Ca4PdPtAu2P4 (space group Imm2, #44) by DFT (r2SCAN) → mean interatomic distance between platinum and its 3 nearest neighbouring atoms 2.373 angstrom